First-principles data

rhombohedral bismuth(III) iodide, sheet, 2L by PBE+D3(BJ) => nearest-neighbor distance averaged over all atoms 3.093 Å, thickness excluding van der Waals radii 10.55 Å, average spacing between neighboring layers 6.916 Å
wurtzite aluminium antimonide(10-10), film thickness 11.3 Å by GGA-PBEsol => nearest-neighbor distance averaged over all atoms 2.641 Å, film thickness (nucleus to nucleus) 9.380 Å, minimum interatomic distance 2.586 Å
CdMg<sub>5</sub>O<sub>6</sub>(100) in C2/m, film thickness 4.6 Å by GGA-PBE => nearest-neighbor distance averaged over all atoms 2.035 Å, film thickness (nucleus to nucleus) 3.343 Å, minimum interatomic distance 2.006 Å
Nb2AsP in Imm2, (100) surface, 10.1 Å film by GGA-PBEsol => nearest-neighbor distance averaged over all atoms 2.485 Å, film thickness (nucleus to nucleus) 8.644 Å, minimum interatomic distance 2.367 Å